Calculated properties

Task: estimate the HSE result for orthorhombic WBa3N4 [Pbca].
Answer: calculated lowest direct bandgap 2.93 eV, crystal density 6.23 g/cc and ΔE vs. competing phases -193 meV atom⁻¹

Task: estimate the phonons alone in PBEsol, at 300 K result for orthorhombic SnRh2Ba2 [Immm].
Answer: electron mean free path λ (300 K) 1.9 nm

Task: estimate the r2SCANh result for rhombohedral TbKO2 [R-3m] (remark: 4f moments left out).
Answer: magnetic moment per atom 0.00 μB/atom

Q: What does HSE give for rhombohedral WIn6O12 [R-3] (remark: without LO-TO splitting)?
A: The ω_max(Γ) is 839 cm-1.